Simulation summary

GGA-PBEsol gives randomly distributed Ti_Ta substitutional defects in Ta (space group Im-3m) (defect-to-lattice-site ratio 25.0:100) a density ρ of 14.2 g/cm3 and a relative volume difference from the pristine crystal with the same number of sites (uncertain by 0.5 percentage points or more) of -1.4 %.

r2SCAN+rVV10 on rev-vdW-DF2 geometries predicts that an ordered monolayer of the sulfonic acid C18H38O3S (R-SO3H → RSO3* + ½ H2, R = octadecyl) on clean TiN(100) surface (surface density 4.48 molecules per nm², 2 in each cell) (remark: this kind of calculation missed its lab check; such changes were mostly too negative) has a work-function modification Δϕ due to the coating of 0.89 eV.

r²SCAN gives an In atom (with a share of the trapped electrons; neighbours O at 2.14, 2.19, 2.24 and 2.25 Å; nearest metal In at 2.91 Å; 2.26 Å from the defect) at an O vacancy holding one H (charge -1; as H on metal; the missing O was bonded to 2 In and 2 Zn; nearest metals Zn at 1.7 Å, Zn at 2.0 Å, In at 2.3 Å, In at 2.4 Å and Ga at 3.5 Å) in amorphous phase of In-Ga-Zn-O with 5:1:3 cation stoichiometry (remark: not checked against measurements; a learned potential made the glass; it may ionize in a larger cell; metals trap two of the electrons, and in HSE06 such forms are almost never as stable as charge +1; without the cell's charged background, about 0.2 eV higher per unit of positive charge; with the core hole its sign may differ) an initial-state contribution to the In 1s binding energy shift from the average over In atoms in the defect-free film of 0.43 eV and an initial-state In 1s core-level binding energy shift relative to the same atom in the defect-free structure of 0.11 eV.

rev-vdW-DF2 predicts that the SiH2I2 adsorbate on the Si termination of NbSi2(10-12) with an existing CH3 adlayer (7.8 CH3 nm⁻²) (simulation cell of 1.53 nm² in the surface plane) (remark: the surface itself rearranges; an adsorbed state may be short-lived; it may split as it lands; may include a further rebuilding of the surface) has a maximum I-Si bond length within the adsorbate of 2.46 Å and a Si-H bond length of the adsorbed species of 1.49 Å.

B3LYP-D4/C-PCM with 12 explicit outer waters predicts that the monoanion [Ti(C2H3O2)2(OH)3]⁻ in water solution (octahedral, singlet, ligand bound by 3 carboxyl O; ligand, in any protonation state: acetate) has a mean Ti–O_carboxyl distance of 2.191 Å, an average Ti–OH bond length of 1.828 Å, a number of hydrogen bonds donated to outer-sphere water molecules of 2 and a no. of H-bonds accepted from outer H₂O of 8.

PBEsol on r2SCAN+rVV10 geometries gives a shorted capacitor of wurtzite Al0.67Sc0.33N (0001) between Pt(111) electrodes (8 cation planes thick, ordered alloy with zigzag chains of the rarer cation, fcc Pt strained to fit the film, abrupt single-domain model, with W in place of the metal of the electrode's first plane at its top interface, at the bottom electrode) (remark: the same calculation in r2SCAN+rVV10 missed its lab check; an electrode reconstructed; includes any change in the interface's bonding) an n-type Schottky barrier for P away from the electrode relative to P toward it of -0.45 eV.

transition-state theory on PBEsol with r2SCAN+rVV10's prefactor predicts that a magnesium adatom on aluminum (111) (remark: the same calculation in r2SCAN+rVV10 missed its lab check on barriers; only a scale, as the barrier is under 3 kT) has a jump rate per path along the easiest diffusion direction at 25 °C of 7.5e+11 s⁻¹, a jump rate per path along the easiest diffusion direction at 100 °C of 9.1e+11 s⁻¹, a jump rate per path along the easiest diffusion direction at 250 °C of 1.1e+12 s⁻¹ and a jump rate per path along the easiest diffusion direction at 400 °C of 1.3e+12 s⁻¹.

HSE06 ΔSCF on r2SCAN geometries gives an O atom (neighbours Zn at 1.97 Å (which has 4 O), Zn at 2.01 Å (4 O), Zn at 2.01 Å (4 O), Zn at 2.10 Å (4 O); 2.02 Å from the defect) at an O vacancy (charge +2; the missing O was bonded to 4 Zn; nearest metals Zn at 1.9 Å, Zn at 2.0 Å, Zn at 2.1 Å, Zn at 2.9 Å and Zn at 3.3 Å) in amorphous indium-zinc oxide (1:5 In:Zn) (remark: not checked against measurements; a learned potential made the glass; without the cell's charged background, about 0.2 eV higher per unit of positive charge) an O 1s XPS binding energy shift vs. the mean over O atoms in the defect-free film of 0.47 eV.

r2SCAN+rVV10 gives the reaction Ta-N + H2 → Ta-H + H-N of one molecule with one Ta-N bond in amorphous Ta3N5 (at one 2.2 Å bond picked for a low transition state and for a low product, with the attacked Ta bonded to 6 N, and the leaving N to 3 Ta at angles of 94° and 172° to the bond) (remark: this method missed its lab check on reaction energies; a learned potential made the glass; other bonds change too; the search is unsure in glasses with a metal; the attacked bond doesn't fully break) a Gibbs energy of reaction Δ_rG (25 °C, all partial pressures 1 bar) of 0.20 eV, a Gibbs energy of reaction Δ_rG (400 °C, all partial pressures 1 bar) of 0.72 eV and a Gibbs energy of reaction Δ_rG (900 °C, all partial pressures 1 bar) of 1.42 eV.

r²SCAN predicts that a freestanding (110) thin film (t = 2.91 nm) of OsSi (space group Pm-3m) (decomposed using atomic-sphere projections, conduction along [001] at 300 K, film of 14 atomic planes) has a layer-resolved ballistic conductance fraction (layer 1 from the top, mixed Os–Si plane) of 16.0 %, a layer-resolved ballistic conductance fraction (layer 2 from the top, mixed Os–Si plane) of 7.1 %, a layer-resolved ballistic conductance fraction (layer 3 from the top, mixed Os–Si plane) of 6.4 %, a layer-resolved ballistic conductance fraction (layer 4 from the top, mixed Os–Si plane) of 5.1 %, a layer-resolved ballistic conductance fraction (layer 5 from the top, mixed Os–Si plane) of 4.9 % and a layer-resolved ballistic conductance fraction (layer 6 from the top, mixed Os–Si plane) of 5.2 %.

rev-vdW-DF2 predicts that the band of the rock of NH2 bonded to Hf (one mode per cell) at the reacting site before the step N-HfCl(NH2)2* + NH3 → N-Hf(NH2)3* + HCl (earlier: HfCl4 binds at N-H and loses Cl as HCl, then NH3 replaces the grafted group's Cl with NH2, releasing HCl (twice)) on (0001) face of beta-Si3N4 carrying 6.0 NH2 sites and 6.0 NH sites per nm² (lateral cell size 1.5 nm²) (remark: not checked against measurements; less sure, as it couples to atoms that were held) has a per-cell infrared absorption intensity for light polarized normal to the surface of 8.8 km/mol.

PBEsol ΔSCF on r2SCAN geometries predicts that a Mg–P defect pair (Mg_Si–P_Si) in 4H-SiC (4H polytype, charge -1, on the Si site with 4 C at 1.88 to 1.89 Å, atom: P with 4 C at 1.73 to 1.84 Å, part of the defect) (remark: such values missed their lab check, which had only other elements) has a ΔE_B(P 2p) relative to P_Si (q = +1) of -0.95 eV.